Computed values

With HISS, we obtain for monoclinic Ag₃CuIn₂ in Pm, monoclinic (+2.25% shear strain between [001] and [010]) a theoretical VBM–CBM gap of 0.00 eV.